DFT results

Crystal	Symmetry	Theory	Result
AgCuS₄W	I222	LDA	compression modulus 38 GPa
Br₂HfI₄In₂	C2/m	PBEsol	formation enthalpy -0.99 eV/atom